r2SCAN gives vacancy-mediated germanium diffusion on the silicon sublattice in C54-TiSi2 (path: the lowest for long-range travel along one line) (remark: a rival form or path lies close; not checked against measurements) a lowest principal component of the activation elastic dipole tensor, transition state minus the orientation average of the ground state (positive if the crystal expands) of -3.6 eV, an intermediate principal value of the saddle-point elastic dipole tensor relative to the orientation-averaged ground state (positive = expansive) of 3.0 eV and a largest principal value of the saddle-point elastic dipole tensor relative to the orientationally averaged ground-state dipole tensor (positive for lattice expansion) of 5.8 eV. optB88-vdW//rev-vdW-DF2 predicts that Al(N(CH3)2)2Br adsorbed on Al-terminated γ-TiAl(110) (remark: the same calculation in rev-vdW-DF2 missed its lab check) has an E_ads (negative if bound) of -2.91 eV and a reaction energy of formation from solid aluminum and the gases HBr, CH4, NH3 and H2 of -1.03 eV. DD-RSH-CAM predicts that a silicon interstitial defect in h-BN (remark: a lower state may be missing; this method missed its lab check) has a trap level Et − Ev (+4/+2) of 0.36 eV, a trap depth Ec − Et (+4/+2) of 6.37 eV, a trap level Et − Ev (0/−1) of 4.73 eV, a trap depth Ec − Et (0/−1) of 2.00 eV, a trap level Et − Ev (−1/−2) of 5.46 eV and a trap depth Ec − Et (−1/−2) of 1.27 eV. optB88-vdW//rev-vdW-DF2 gives the reaction Co(CH3C(O)CHC(CH2)O)* → Co* + CH3C(O)CHC(CH2)O* on Al/Co-terminated CoAl(110) (remark: the same calculation in rev-vdW-DF2 missed its lab check; the saddle has no imaginary mode on a rigid slab; the program warned about an electronic state) a transition-state energy relative to the adsorbed reactant of 0.51 eV. r²SCAN+rVV10//rev-vdW-DF2 gives an adlayer of SiF on Ni-terminated δ-Ni2Si(100) (axes b < a < c) (1.05 nm² cell) (remark: not checked against measurements; the surface itself rearranges; at best metastable in rev-vdW-DF2) a ΔEf per adsorbate at θ = 15.3 nm⁻² (ref. HF(g), SiH4(g), H2(g)) of -1.40 eV. r²SCAN-D4//ωB97X-D3(BJ) gives the reactant complex of the gas-phase reaction Al(CH3CH(CH3)O)(CH3)2 + Si(OOH)(OSiH3)3 → Al(OOSi(OSiH3)3)(CH3CH(CH3)O)(CH3) + CH4 (singlet; second reactant: a molecular model of a hydroperoxide; surface modeled: silica) (remark: not checked against measurements) a H(298 K) − ΣH(free reactants, 298 K) of -94.5 kJ/mol. ωB97M-V//r²SCAN+rVV10 predicts that CF2 adsorbate on Si(111) with a complete Si–H termination layer (adsorbed as the whole molecule, 0.87 per square nanometre) (remark: not checked against measurements; at best metastable, as a reacted form is lower in r2SCAN+rVV10) has an adsorption energy E_ads (negative = exothermic) of -0.12 eV. scalar-relativistic LDA gives a homonuclear pair of neutral xenon atoms in isolation (lowest-energy electronic solution found, head-on encounter, energy as ECM) (remark: the same calculation in r2SCAN missed its lab check on noble gases' repulsion below 80 eV) an internuclear separation at closest approach for E = 1000 eV of 0.753 angstrom and an internuclear separation at closest approach for E = 3000 eV of 0.538 angstrom. r²SCAN+rVV10 gives tetragonal (P42/nmc) HfO2 with Be on 3.12% of the cation sites and compensating vacancies on 1.56% of the O sites (clamped to the polar phase's (001) plane at -2% biaxial strain, in its own lowest orientation, one quasi-random Hf31BeO63 cell) (remark: the tetragonal cell is distorted, and is tetragonal only on average) a Be effective coordination number of 3.9, a mean bond distance of Be to its bonded neighbours of 1.659 angstrom, a Hf effective coordination number of 6.6, a mean bond distance of Hf to its bonded neighbours of 2.120 angstrom, an O effective coordination number of 3.3 and a mean bond distance of O to its bonded neighbours of 2.097 angstrom. rev-vdW-DF2//r²SCAN+rVV10 predicts that HfCl4 adsorbed on amorphous SiO2 with 4.1 F per nm² (adsorbed as the whole molecule, 0.69 per square nanometre) (remark: not checked against measurements; one small patch, and a learned potential made the glass; the surface is metastable, as it has a lower form) has an adsorption energy E_ads (negative = exothermic) of -0.45 eV. LDA on r²SCAN+rVV10 geometries gives a free-standing (111) film of 3 cation layers cut from polar orthorhombic (Pca21) Hf0.5Zr0.5O2 (polar axis c, Hf and Zr in alternate planes, with 4 × (O replaced by 2 F) on each face per 45 Å² cell) (remark: not checked against measurements; includes the effect of the field from its faces' net charge; it may have no barrier to the lower form; only metastable) a slab excess energy over the bulk crystal and isolated HF and H2O at 0 K, divided by the combined area of both faces of -0.911 J m⁻², a formation energy relative to bulk monoclinic P21/c and gas-phase HF and H2O at 0 K of -386.8 meV per cation and an oxygen-to-fluorine substitution energy of the bare film per O replaced by 2 F (reactant HF, byproduct H2O, negative if favorable) of -1.719 eV. r²SCAN+rVV10 predicts that the reaction aniline → NHPh* + H* (by N-H scission) on bare Ru(0001) surface (A = 1.01 nm² per cell) has a N–H separation at the saddle point for the bond that breaks of 1.45 angstrom, a lower bound for the imaginary normal-mode frequency of the first-order saddle point of 1332 cm⁻¹ and a zero-point energy difference between the transition state and the separated reactants of -0.26 eV. rev-vdW-DF2 on r²SCAN+rVV10 geometries predicts that the reaction Al-N + HBr → Al-Br + H-N of one molecule with one Al-N bond in glassy AlN (one reaction site selected for a low transition state, bond length 1.86 Å, 4 N on the attacked Al, 4 Al on the leaving N, angles to that bond at N of 86°, 107° and 162°) (remark: the same calculation in r2SCAN+rVV10 missed its lab check on reaction energies; a learned potential made the glass; other bonds change too; the search is unsure in glasses with a metal; the molecule falls apart with no barrier; the attacked bond doesn't fully break) has an E(product) − E(empty glass) − E(free molecule) of 0.21 eV. binary-encounter-Bethe (BEB) theory on Hartree-Fock orbitals with an ωB97M-V threshold predicts that gaseous WCl3(NH2) (name: amidotrichlorotungsten) (remark: not checked against measurements; Hartree-Fock's electronic state may differ from DFT's) has a σ_ion (total, electron impact, 8 eV) of 0.0108 Å², a σ_ion (total, electron impact, 10 eV) of 0.204 Å², a σ_ion (total, electron impact, 12 eV) of 0.466 Å², a σ_ion (total, electron impact, 15 eV) of 1.91 Å², a σ_ion (total, electron impact, 20 eV) of 5.73 Å² and a σ_ion (total, electron impact, 30 eV) of 10.8 Å². r²SCAN-D4//ωB97X-D3(BJ) gives the gas-phase ion-pair formation e⁻ + Co(OMe)2 → Co(OMe)⁻ + OCH3⁺ (rearranged) + e⁻ (remark: not checked against measurements) a thermodynamic threshold (T = 0 K) of 10.07 eV. rev-vdW-DF2//r²SCAN+rVV10 gives the reaction O-Hf(C5H5)(NMe2)2* + H2O → O-Hf(C5H5)(NMe2)(OH)* + HNMe2 (co-reactant's ligand exchange; following O-H* + HfCp(NMe2)3 → O-Hf(C5H5)(NMe2)2* + HNMe2; the grafted Hf is bonded to two O and one OH of the surface) on monoclinic HfO2(001) with a bridging hydroxyl coverage of 7.6 OH/nm² (A = 1.06 nm² per surface cell) (remark: r2SCAN+rVV10 missed its lab check on barriers; a higher saddle may lie on the way; the barrier may be largely the molecule's release from another site) an activation barrier from the adsorbed state of 0.87 eV, a transition state energy with respect to the isolated reactants of 0.05 eV, an Ea,rev (from adsorbed products) of 1.19 eV and a ΔE‡_overall, largest rise from any state to a subsequent one, desorption step included of 0.87 eV.